First-principles data

compound & space group & system & functional & remark & result \\
\hline
YGa$_3$Al$_2$ & P$\bar{3}$m1, No. 164 & neutral gallium-site vacancy (10-fold site), 36-atom supercell & PBEsol & doubtful & density of states within about 0.4 eV of the Fermi level 0.396 states/eV per atom \\
Ca$_5$Ag$_2$Al & Fmmm, No. 69 & neutral aluminum-site vacancy, 32-atom supercell & r2SCAN & - & density of states within about 0.4 eV of the Fermi level 0.670 states/eV per atom \\
YCo$_2$AlC & Cmcm, No. 63 & - & r2SCAN & - & density of states within about 0.4 eV of the Fermi level 0.569 states/eV per atom \\
TaWSe$_4$ & Pmma, No. 51 & - & HISS & - & density of states within about 0.4 eV of the Fermi level 0.305 states/eV per atom \\
MgTiPd & P4/nmm, No. 129 & neutral palladium on the titanium site, 54-atom supercell & PBEsol & - & density of states within about 0.4 eV of the Fermi level 0.594 states/eV per atom \\
Ta$_6$Zn$_7$ & R$\bar{3}$m, No. 166 & aluminum replacing zinc (6-fold site), with 14.3% aluminum & r2SCAN & - & density of states within about 0.4 eV of the Fermi level 0.422 states/eV per atom \\
BaHg2 & Imma & Ga substituting for Hg, 1 in 16 & PBEsol & - & density of states within about 0.4 eV of the Fermi level 0.687 states/eV per atom \\
AgAuTe & C2/m & Zn substituting for Ag, 1 in 8 & r2SCAN & doubtful: it relaxed to a cell whose proportions differ from the given one's by over 8% & density of states within about 0.4 eV of the Fermi level 0.097 states/eV per atom \\
B2 IrAl & Pm$\bar{3}$m, No. 221 & - & rev-vdW-DF2 & - & density of states within about 0.4 eV of the Fermi level 0.380 states/eV per atom \\
Zr$_8$N$_3$O$_2$ & C2/m, No. 12 & hafnium replacing zirconium (next to 2 N and 2 O), on 1 of 16 sublattice sites & WC & - & density of states within about 0.4 eV of the Fermi level 0.524 states/eV per atom \\
CePd2Al3 & P6/mmm & Si substituting for Al, 16.7% Si & r2SCAN & - & density of states within about 0.4 eV of the Fermi level 0.856 states/eV per atom; spin polarisation near the Fermi level 53.53 %; net spin moment of the cell 1.556 μB; largest spin moment on one atom 0.723 μB \\
Sr$_2$IrGe & R3m, No. 160 & nickel replacing iridium, with 25% nickel & vdW-DF3-opt1 & - & density of states within about 0.4 eV of the Fermi level 0.841 states/eV per atom \\
Fe$_5$Sn & P$\bar{3}$m1, No. 164 & neutral tin on the iron site (next to 12 Fe and 2 Sn), 36-atom supercell & HSEsol & - & density of states within about 0.4 eV of the Fermi level 0.310 states/eV per atom; spin polarisation near the Fermi level -18.01 %; net spin moment of the cell 79.84 μB; largest spin moment on one atom 3.022 μB \\
Zr$_2$GeAsTe$_2$ & P$\bar{4}$m2, No. 115 & - & BEEF-vdW & - & density of states within about 0.4 eV of the Fermi level 0.364 states/eV per atom \\
BaAgAl$_3$ & I4mm, No. 107 & neutral barium-site vacancy, 25-atom supercell & HISS & - & density of states within about 0.4 eV of the Fermi level 0.373 states/eV per atom \\
Al$_3$N$_2$As & P3m1, No. 156 & neutral arsenic-site vacancy (site 2 of 2), 48-atom supercell & LDA & - & density of states within about 0.4 eV of the Fermi level 0.112 states/eV per atom \\
Co2HfSi2 & I4/mmm & Ga substituting for Si, 1 in 10 & PBEsol & - & density of states within about 0.4 eV of the Fermi level 0.556 states/eV per atom \\
Ta6NbMo & Cmmm & W substituting for Mo, 1 in 4 & HISS & - & density of states within about 0.4 eV of the Fermi level 0.926 states/eV per atom \\
W$_3$Mo$_8$ & C2/m, No. 12 & rhenium replacing molybdenum (site 4 of 4), on 1 of 24 sublattice sites & HSE06 & - & density of states within about 0.4 eV of the Fermi level 0.440 states/eV per atom \\
Sn$_3$Sb$_2$As & I4/mmm, No. 139 & neutral antimony-site vacancy, 30-atom supercell & r2SCAN+D3(BJ)-ATM+SOC & - & density of states within about 0.4 eV of the Fermi level 0.441 states/eV per atom \\
CaLa2Zn3 & P4/mmm & Ag substituting for Zn (next to 4 Ca and 4 La), 1 in 12 & r2SCAN+SOC & - & density of states within about 0.4 eV of the Fermi level 0.760 states/eV per atom \\
6H-BaRuO$_3$ & - & titanium replacing ruthenium (site 2 of 2), on 1 of 6 sublattice sites & HSE06 & doubtful: the cells may be in different spin or electronic states, so their differences needn't come from the stated change & density of states within about 0.4 eV of the Fermi level 0.088 states/eV per atom \\
Co$_2$PdNi$_2$ & R3m, No. 160 & - & r2SCAN & - & density of states within about 0.4 eV of the Fermi level 1.018 states/eV per atom; spin polarisation near the Fermi level -71.62 %; largest spin moment on one atom 1.998 μB \\
WMo3C2 & P2 & - & PBEsol & - & density of states within about 0.4 eV of the Fermi level 0.540 states/eV per atom \\
Zr6C5O & C2/m & - & TM & - & density of states within about 0.4 eV of the Fermi level 0.224 states/eV per atom \\
Ni$_2$Cu$_2$Al$_3$ & R3m, No. 160 & palladium replacing nickel (site 2 of 2), with 25% palladium & PBEsol & - & density of states within about 0.4 eV of the Fermi level 0.500 states/eV per atom \\
NbAsSe5 & - & Ti substituting for Nb in a sheet, 1 in 4 & TM & - & density of states within about 0.4 eV of the Fermi level 0.344 states/eV per atom \\
V$_6$WMo & Amm2, No. 38 & tantalum replacing molybdenum, on 1 of 4 sublattice sites & r2SCAN+rVV10 & - & density of states within about 0.4 eV of the Fermi level 1.273 states/eV per atom \\
Mg$_7$YZn$_5$ & Cm, No. 8 & neutral zinc on the magnesium site (next to 7 Mg, 1 Y and 6 Zn), 26-atom supercell & PBEsol & - & density of states within about 0.4 eV of the Fermi level 0.334 states/eV per atom \\
Cu3SbSe4 & Pmm2 & - & PBEsol & - & density of states within about 0.4 eV of the Fermi level 0.518 states/eV per atom \\
ScMoB$_2$ & Amm2, No. 38 & - & PBEsol & - & density of states within about 0.4 eV of the Fermi level 0.389 states/eV per atom \\
Sc$_4$AsTe$_3$ & Cmmm, No. 65 & silicon replacing arsenic, on 1 of 4 sublattice sites & BEEF-vdW & - & density of states within about 0.4 eV of the Fermi level 0.590 states/eV per atom \\